Simulation summary

According to rev-vdW-DF2, an ordered monolayer of the carboxylic acid C8H8O2 (R-COOH → RCOO* + H*, R = benzyl, H* on a surface anion) on bare rutile TiO2(110) (molecular coverage 5.23 nm⁻², 2 per periodic cell) (remark: not checked against measurements; sensitive to the slab's thickness; not every molecule is bonded to the surface; protons moved, so the layer isn't quite the equation's product) has a ΔE_rxn per molecule (vs uncoated surface + gas, negative if favourable) of -1.54 eV and an energy change per unit area on reaction of the gas with the uncoated surface (negative if energy is released) of -8.1 eV/nm².